HSE06 hybrid DFT run on tetragonal STO, Mo substitutional on Ti, charge 0, spin 1, about C4h symmetry, nucleus: Mo with 6 O at 1.96 to 2.02 Å, part of the defect and with the most spin (remark: transition-metal guests' couplings missed their lab check; some of the distortion may be the host's own; the orbital term is left out, and may be large) finished: principal ⁹⁵Mo hyperfine value (smallest in size) = 49.7 MHz, principal ⁹⁵Mo hyperfine value (middle in size) = 92.9 MHz, principal ⁹⁵Mo hyperfine value (largest in size) = 92.9 MHz, core-polarization part of the isotropic ⁹⁵Mo hyperfine coupling = 15.1 MHz